Computed values

compound; space group; system; method; shortest distance from C to the nearest C [Å]; shortest distance from C to the nearest Ti [Å]; shortest distance from C to the nearest Al [Å]; shortest distance from Ti to the nearest Ti [Å]; shortest distance from Ti to the nearest Al [Å]; shortest distance from Al to the nearest Al [Å]
titanium trialuminide (Al3Ti); I4/mmm; C atoms randomly occupying interstitial sites, D022 structure, 6.2 per 100 lattice sites; GGA-PBEsol; 2.82; 1.98; 1.95; 3.65; 2.63; 2.66